First-principles data

According to r2SCAN+rVV10, an adatom of Pt on free-standing monolayer 2H-WSe2 (remark: not checked against measurements) has a binding energy of the free neutral atom to the sheet (positive if bound) of 2.69 eV.